We ran r²SCAN on V7Ru (space group I4/mmm) (-4.5% uniaxial strain along [001]) and found that its volume is 13.0 Å3/atom.
When Ca6Mg2N (space group Fm-3m) is calculated with r²SCAN, the volume is 30.6 Å3/atom.
When CoNiP (space group P4/nmm) (-3% biaxial strain in the (100) plane) is calculated with r²SCAN, the volume is 10.3 Å3/atom.
We ran GGA-PBEsol on VFe2Pd6 (space group Fmmm) (-2% uniaxial strain along [001]) (remark: doubtful) and found that its volume is 13.7 Å3/atom.
When LiAu4 (space group Immm) is calculated with r2SCAN+rVV10, the volume is 16.5 Å3/atom.
When Mn2TiS4 (space group Cm) (+0.8% biaxial strain in the (001) plane) is calculated with r²SCAN, the volume is 18.8 Å3/atom.
When Ga4In3N7 (space group R3m) is calculated with GGA-PBEsol, the volume is 10.7 Å3/atom.
We ran PET-MAD-S 1.6 (machine-learned potential) on SrAu2GeO4 (space group I222) (-1% uniaxial strain along [010]) and found that its volume is 16.7 Å3/atom.